DFT results

At the r2SCAN level, HfZrSi3Ge (#8) (keeping the HfTiSi3Ge lattice) shows a density of states N(E) averaged over approximately EF ± 0.4 eV of 0.242 states/eV per atom.